Calculated properties

Ti$_2$V$_2$Si$_3$Ge (Fmm2)
functional: GGA-PBEsol
mean distance from Si to its 12 nearest neighbours: 2.709 Å

Cu$_{12}$Sn$_2$SiGe (Fmm2)
functional: GGA-PBE
mean distance from Si to its 12 nearest neighbours: 2.621 Å